Compound & Space group & Case & Functional & Remark & Result \\
\hline
wurtzite ZnO & P63mc & Sb on Zn's site, net spin 0 μB at charge +3 and 1 μB at charge +2, in a metastable form at charge +3 & DFT (r2SCAN) & one charge is never the lowest (negative U) & mass-weighted structural difference ΔQ = (Σ m_i ΔR_i²)^½ between charge states +3 and +2 1.58 amu^½ Å; largest single-atom relaxation between charge states +3 and +2 0.12 Å \\
c-In2O3 & - & titanium replacing indium complexed with an oxygen monovacancy, at the In site with 6 O neighbors (average distance 2.19 Å), spin moment 1 μB in the +2 charge state and 0 μB in the +1 charge state, with the +1 charge state in a metastable structure & hybrid DFT (HSE06) & a lower state was found; one charge is never the lowest (negative U); the pair isn't bound at some charges & mass-weighted structural difference ΔQ = (Σ m_i ΔR_i²)^½ between charge states +2 and +1 3.87 amu^½ Å; largest single-atom relaxation between charge states +2 and +1 0.21 Å \\
HfZrO4 & Pc & titanium replacing hafnium, spin-polarized, total moment 2 μB at charge state +2 and 1 μB at charge state +1 & hybrid DFT (HSE06) & the same atoms are lower as another defect & mass-weighted structural difference ΔQ = (Σ m_i ΔR_i²)^½ between charge states +2 and +1 2.82 amu^½ Å; largest single-atom relaxation between charge states +2 and +1 0.18 Å \\
4H-SiC & - & titanium replacing silicon complexed with a silicon monovacancy, at the h site of Si and the k site of Si, spin moment 2 μB in charge state -2 and 1 μB in charge state -3 & HISS & - & mass-weighted structural difference ΔQ = (Σ m_i ΔR_i²)^½ between charge states -2 and -3 0.96 amu^½ Å; largest single-atom relaxation between charge states -2 and -3 0.08 Å \\
BN & F-43m & vacancy of B, net spin 2 μB at charge -1 and 1 μB at charge -2 & HISS & - & mass-weighted structural difference ΔQ = (Σ m_i ΔR_i²)^½ between charge states -1 and -2 0.89 amu^½ Å; largest single-atom relaxation between charge states -1 and -2 0.08 Å \\
GaN & - & zinc replacing gallium complexed with a gallium monovacancy, μ_tot(q = -2) = 2 μB, μ_tot(q = -3) = 1 μB, q = -3 in a metastable atomic configuration & HISS & the pair isn't bound at some charges & mass-weighted structural difference ΔQ = (Σ m_i ΔR_i²)^½ between charge states -2 and -3 1.74 amu^½ Å; largest single-atom relaxation between charge states -2 and -3 0.11 Å \\
InGaZnO4 & P2/m & tungsten replacing indium complexed with antisite zinc on the gallium sublattice, with an ordered cation distribution, In sublattice site surrounded by 6 O at 2.19 Å on average, net spin moment 1 μB when the charge is +1 and 2 μB when it is 0, in a metastable geometry when it is +1 & DFT (r2SCAN) & one charge would lose its carrier to a band & mass-weighted structural difference ΔQ = (Σ m_i ΔR_i²)^½ between charge states +1 and 0 1.69 amu^½ Å; largest single-atom relaxation between charge states +1 and 0 0.11 Å \\
monoclinic ZrO2 & P21/c & Ba on Zr's site, net spin 1 μB at charge +1 and 0 μB at charge 0 & DD-r2SCAN & the same atoms are lower as another defect & mass-weighted structural difference ΔQ = (Σ m_i ΔR_i²)^½ between charge states +1 and 0 2.53 amu^½ Å; largest single-atom relaxation between charge states +1 and 0 0.32 Å \\
rutile TiO2 & P42/mnm & Mo on Ti's site, net spin 0 μB at charge +2 and 1 μB at charge +1 & DFT (r2SCAN) & depends on the cell's size & mass-weighted structural difference ΔQ = (Σ m_i ΔR_i²)^½ between charge states +2 and +1 2.51 amu^½ Å; largest single-atom relaxation between charge states +2 and +1 0.11 Å \\
C & Fd-3m & Ir on C's site, net spin 0 μB at charge +1 and 1 μB at charge 0 & DFT (r2SCAN) & - & mass-weighted structural difference ΔQ = (Σ m_i ΔR_i²)^½ between charge states +1 and 0 1.69 amu^½ Å; largest single-atom relaxation between charge states +1 and 0 0.12 Å \\
diamond cubic Si & Fd-3m & Au on Si's site next to B on Si's site, net spin 2 μB at charge 0 and 3 μB at charge -1 & hybrid DFT (HSE06) & the spin is unsure; the pair isn't bound at some charges & mass-weighted structural difference ΔQ = (Σ m_i ΔR_i²)^½ between charge states 0 and -1 1.38 amu^½ Å; largest single-atom relaxation between charge states 0 and -1 0.09 Å \\
AlN & - & platinum replacing aluminum, spin-polarized, total moment 2 μB at charge state +1 and 3 μB at charge state 0 & DD-r2SCAN & - & mass-weighted structural difference ΔQ = (Σ m_i ΔR_i²)^½ between charge states +1 and 0 2.89 amu^½ Å; largest single-atom relaxation between charge states +1 and 0 0.25 Å \\
m-HfO2 & - & iron interstitial, spin-polarized, total moment 4 μB at charge state +2 and 3 μB at charge state +1 & DD-r2SCAN & - & mass-weighted structural difference ΔQ = (Σ m_i ΔR_i²)^½ between charge states +2 and +1 2.10 amu^½ Å; largest single-atom relaxation between charge states +2 and +1 0.13 Å \\